- NbHfN₂ (P-6m2), at 5 GPa: DFT-PBE cell volume per atom 11.0 Å^3/atom
- Rb₅PBr₂ (P4/mmm): DFT-PBEsol cell volume per atom 59.0 Å^3/atom
- Zn₃K₂Te₄ (P-43m), at 1 GPa: PET-OMAD-S (machine-learned potential) cell volume per atom 34.1 Å^3/atom
- Ge2Sn5C5 (Cm): PET-OMAD-S (machine-learned potential) (remark: doubtful: it relaxed to a cell whose proportions differ from the given one's by over 8%) cell volume per atom 17.6 Å^3/atom
- WNb₃O₈ (P2/m), (001) in-plane biaxial strain of -2%: DFT-PBE cell volume per atom 11.6 Å^3/atom
- Ru₃WO₈ (P2/m), (001) in-plane biaxial strain of +4.5%: DFT-PBEsol cell volume per atom 10.7 Å^3/atom
- FeNa₂O₃ (Cmc2₁), (001) in-plane biaxial strain of -0.5%: DFT-PBEsol cell volume per atom 13.9 Å^3/atom
- GeSi₅ (P3m1): SevenNet-0 (machine-learned potential) cell volume per atom 20.9 Å^3/atom